First-principles data

The (001) face of Pt (platinum) (13.9 Å thin film) was studied in PBE, where its surface formation energy equals 1.89 J/m2. In experiments on Pt (Fm-3m), the mean surface energy is 2.28 J/m² (solid at melting point). The (100) face of GaSb (gallium(III) antimonide) (space group I-4m2, tetragonal) (10.9 Å thin film) was studied in LDA (remark: doubtful: it includes the strain energy of another functional's geometry), where its surface formation energy equals 0.55 J/m2. Within vdW-DF-cx, the (010) face of PtPdSi2 (platinum palladium silicide) (space group Pmc2_1, orthorhombic) (18.2 Å thin film) (remark: doubtful: it includes the strain energy of another functional's geometry) is found to have a surface formation energy of 2.38 J/m2. Within EAM (force field), the (111) surface of L12 Fe3Ni (space group Pm-3m) (6.0 Å film) is found to have a surface formation energy of 1.40 J/m2.